{"compound": "Zn2NiMnHfGe4", "space_group": "Amm2", "method": "r2SCAN", "remark": "the magnetic order is undecided", "net magnetization [Bohr magnetons per atom]": 0.19}
{"compound": "rubidium palladium chromium telluride (Rb2PdCr2Te4)", "space_group": "Fddd", "method": "r2SCAN+rVV10", "net magnetization [Bohr magnetons per atom]": 0.00}
{"compound": "yttrium scandium silicide (Y3ScSi3)", "space_group": "Pmc2_1", "method": "r2SCAN", "remark": "the magnetic order is undecided", "net magnetization [Bohr magnetons per atom]": 0.18}
{"compound": "calcium copper selenide (Ca2CuSe3)", "space_group": "C2/m", "method": "r2SCAN", "net magnetization [Bohr magnetons per atom]": 0.00}
{"compound": "cobalt aluminum titanium oxide (CoAl2TiO6)", "space_group": "P6_3mc", "method": "r2SCAN+U", "net magnetization [Bohr magnetons per atom]": 0.00}
{"compound": "sodium iron rhodium oxide (Na2FeRh3O7)", "space_group": "P6_3/mmc", "method": "r2SCAN+U", "remark": "the magnetic order is undecided", "net magnetization [Bohr magnetons per atom]": 0.00}
{"compound": "Bi2O3", "space_group": "P-421c", "method": "r2SCAN", "net magnetization [Bohr magnetons per atom]": 0.00}
{"compound": "copper nickel aluminum sulfide (Cu7NiAl8S16)", "space_group": "P-4m2", "method": "PBEsol", "remark": "the magnetic order is undecided", "net magnetization [Bohr magnetons per atom]": 0.03}